DFT results

crystal & theory & remark & result \\
\hline
asymmetric 46.4° grain boundary (12 -11 5)/(16 -3 -5) (Σ29) in L12 Al3Sc & PBEsol & not checked against measurements & E$_{GB}$ 1.09 J/m2 \\
the asymmetric 27.8° grain boundary (2 -8 7)/(-10 4 1) (Σ13) in bcc W & PBEsol & not checked against measurements & E$_{GB}$ 2.71 J/m2 \\
the Σ55 (9-52)[11-2] symmetric tilt grain boundary in bcc Ta & r2SCAN & this method missed its lab check; may depend on the cell's size & E$_{GB}$ 1.362 J/m2; excess volume per unit area 0.24 Å \\
the Σ61 (954)[-111] symmetric tilt grain boundary in fcc Cu & r2SCAN & this method missed its lab check; a lower structure may exist & E$_{GB}$ 0.884 J/m2; excess volume per unit area 0.22 Å \\
the asymmetric 43.2° grain boundary (5 -8 4)/(-10 -2 1) (Σ35) in L12 Ni3Si & RPBE & not checked against measurements; may depend on the cell's size & E$_{GB}$ 1.23 J/m2 \\
asymmetric 19.1° tilt grain boundary about [0001], (2 -3 1 0)/(1 -1 0 0) in hcp Ru & PBEsol & not checked against measurements & E$_{GB}$ 2.14 J/m2 \\
asymmetric 40.5° grain boundary (5 -14 3)/(-5 -13 6) (Σ23) in CsCl-type IrAl & RPBE & not checked against measurements & E$_{GB}$ 1.3 J/m2 \\
Σ17 (410)[001] symmetric tilt grain boundary in bcc Mo & r2SCAN & this method missed its lab check & E$_{GB}$ 2.127 J/m2; excess volume per unit area 0.24 Å \\
(11-26)[1-100] symmetric tilt grain boundary in hcp Zr & PBEsol & the same calculation in r2SCAN missed its lab check; a lower structure may exist; may depend on the cell's size & E$_{GB}$ 0.583 J/m2 \\
Σ33 (441)[1-10] symmetric tilt grain boundary in CsCl-type RhAl & r2SCAN & not checked against measurements & E$_{GB}$ 1.609 J/m2; excess volume per unit area 0.42 Å \\
Sigma 17 (223)[1-10] symmetric tilt CSL boundary in niobium (BCC) & RPBE & the same calculation in r2SCAN missed its lab check & E$_{GB}$ 0.901 J/m2 \\
the Σ5 (001) twist grain boundary in fcc Al & r2SCAN & this method missed its lab check & E$_{GB}$ 0.483 J/m2; excess volume per unit area 0.28 Å \\
Σ9 (111)/(-1-15)[1-10] asymmetric tilt grain boundary in diamond-cubic Si & RPA & not checked against measurements; a coarse k-mesh & E$_{GB}$ 0.770 J/m2 \\
the Σ3 (11-1)/(-1-15)[1-10] asymmetric tilt grain boundary in CsCl-type NiAl & r2SCAN & not checked against measurements & E$_{GB}$ 0.619 J/m2; excess volume per unit area 0.17 Å \\
Σ3 [1-10] (771)/(113) asymmetrical tilt grain boundary in diamond-structure carbon & r2SCAN & not checked against measurements; a lower structure may exist; may depend on the cell's size & E$_{GB}$ 2.228 J/m2; excess volume per unit area 0.16 Å \\
the (312) twin boundary in rutile SnO2 & r2SCAN & not checked against measurements; a lower structure may exist; may depend on the cell's size & E$_{GB}$ 1.971 J/m2; excess volume per unit area 0.05 Å \\
Σ41 (540)[001] symmetric tilt grain boundary in CsCl-type RuAl & RPBE & not checked against measurements; a lower structure may exist; may depend on the cell's size & E$_{GB}$ 1.254 J/m2 \\
Σ19 (331) twin boundary in B20 CoSi & PBEsol & not checked against measurements; the boundary was relaxed in a higher electronic state & E$_{GB}$ 1.634 J/m2 \\
C11b WSi$_{2}$ (213) twin boundary & RPBE & not checked against measurements & E$_{GB}$ 0.941 J/m2 \\
Σ17 (530)[001] symmetric tilt grain boundary in C11b MoSi2 & PBEsol & not checked against measurements & E$_{GB}$ 1.741 J/m2 \\
Σ13 [001] STGB on the (510) plane in BCC Fe & RPBE & the same calculation in r2SCAN missed its lab check & E$_{GB}$ 1.334 J/m2 \\
Ir (fcc) Σ=3 symmetric tilt GB, GB plane (111), rotation axis [1-10] & r2SCAN & this method missed its lab check; sensitive to the k-points & E$_{GB}$ 0.236 J/m2; excess volume per unit area 0.00 Å \\
the Σ35 (513)[11-2] symmetric tilt grain boundary in rock-salt HfN & RPBE & not checked against measurements & E$_{GB}$ 1.712 J/m2 \\
asymmetric 51.7° grain boundary (6 -8 5)/(2 0 -1) (Σ25) in fluorite CoSi2 & PBEsol & not checked against measurements; may depend on the cell's size & E$_{GB}$ 1.21 J/m2 \\
the Σ5 (210)[001] symmetric tilt grain boundary in fcc Rh & PBEsol & the same calculation in r2SCAN missed its lab check & E$_{GB}$ 1.627 J/m2 \\
Σ17 (334)/[1-10] symmetrical tilt boundary in FCC Au & RPBE & the same calculation in r2SCAN missed its lab check; a lower structure may exist; may depend on the cell's size & E$_{GB}$ 0.212 J/m2 \\
asymmetric 27.8° grain boundary (2 -8 7)/(-10 4 1) (Σ13) in L12 Al3Li & PBEsol & not checked against measurements; sensitive to the k-points & E$_{GB}$ 0.55 J/m2 \\
fcc Ag grain boundary (Σ21, symmetric tilt, plane (541), rotation axis [-111]) & PBEsol & the same calculation in r2SCAN missed its lab check; may depend on the cell's size & E$_{GB}$ 0.589 J/m2 \\
(20-25) twin boundary in TaN of WC structure type & PBEsol & not checked against measurements & E$_{GB}$ 2.229 J/m2 \\
Σ7 (41-50) twin boundary in WC-type MoP & RPBE & not checked against measurements & E$_{GB}$ 1.047 J/m2 \\
(213) boundary between twin-related grains of MnP-type NiSi & r2SCAN & not checked against measurements & E$_{GB}$ 0.799 J/m2; excess volume per unit area 0.06 Å \\
Σ7 (321)[-111] symmetric tilt grain boundary in rock-salt MgO & HSE06 & not checked against measurements & E$_{GB}$ 2.525 J/m2 \\